{"formula": "Cs₂GeSe₃", "sg": "C2/m", "case": "neutral Se vacancy defect (site 3 of 3), 36-atom supercell", "xc": "HSE", "average outward displacement of the defect's nearest neighbors [angstrom]": -0.285, "maximum change in position of a host atom [angstrom]": 0.469}
{"formula": "Ni₉Co₂Rh", "sg": "P4/mmm", "case": "neutral Ni vacancy defect (site 2 of 4), 48-atom supercell", "xc": "r²SCAN", "average outward displacement of the defect's nearest neighbors [angstrom]": -0.034, "maximum change in position of a host atom [angstrom]": 0.072}
{"formula": "Sc5SiTe5", "sg": "P-1", "case": "neutral Sc-on-Te antisite (site 1 of 3), 33-atom cell", "xc": "r²SCAN", "average outward displacement of the defect's nearest neighbors [angstrom]": -0.002, "maximum change in position of a host atom [angstrom]": 0.093}
{"formula": "Mg2Zn3S4Se", "sg": "Imm2", "case": "neutral Zn vacancy (site 1 of 3), 30-atom cell", "xc": "r²SCAN", "average outward displacement of the defect's nearest neighbors [angstrom]": -0.003, "maximum change in position of a host atom [angstrom]": 0.082}
{"formula": "InNiZrLi", "sg": "F4̄3m", "case": "neutral In antisite on the Ni site, 32-atom supercell", "xc": "r²SCAN", "average outward displacement of the defect's nearest neighbors [angstrom]": 0.162, "maximum change in position of a host atom [angstrom]": 0.197}
{"formula": "RuWTi₂", "sg": "P4/mmm", "case": "neutral W vacancy defect, 32-atom supercell", "xc": "r²SCAN", "average outward displacement of the defect's nearest neighbors [angstrom]": -0.077, "maximum change in position of a host atom [angstrom]": 0.089}
{"formula": "CoNi", "sg": "Pmmn", "case": "neutral Co vacancy (next to 5 Co and 7 Ni), 24-atom cell", "xc": "r²SCAN", "average outward displacement of the defect's nearest neighbors [angstrom]": -0.021, "maximum change in position of a host atom [angstrom]": 0.037}
{"formula": "Ni₃PdTiZr₂As₄", "sg": "P1", "case": "neutral As vacancy defect (9-fold site), 33-atom supercell", "xc": "r²SCAN", "average outward displacement of the defect's nearest neighbors [angstrom]": -0.137, "maximum change in position of a host atom [angstrom]": 0.470}
{"formula": "ordered LaFeGe₀.₅Si₀.₅", "sg": "P4mm", "case": "neutral Ge vacancy defect, 24-atom supercell", "xc": "r²SCAN", "average outward displacement of the defect's nearest neighbors [angstrom]": 0.004, "maximum change in position of a host atom [angstrom]": 0.165}
{"formula": "Ca2Sb2O7", "sg": "Fd-3m", "case": "neutral O vacancy (next to 2 Sb), 44-atom cell", "xc": "r²SCAN", "average outward displacement of the defect's nearest neighbors [angstrom]": -0.143, "maximum change in position of a host atom [angstrom]": 0.174}
{"formula": "In₂RaP₂", "sg": "P6₃/mmc", "case": "neutral P antisite on the In site, 30-atom supercell", "xc": "r²SCAN", "average outward displacement of the defect's nearest neighbors [angstrom]": -0.096, "maximum change in position of a host atom [angstrom]": 0.181}
{"formula": "NiHf₅Sb₃", "sg": "P6₃/mcm", "case": "neutral Ni vacancy defect, 36-atom supercell", "xc": "r²SCAN", "average outward displacement of the defect's nearest neighbors [angstrom]": -0.032, "maximum change in position of a host atom [angstrom]": 0.138}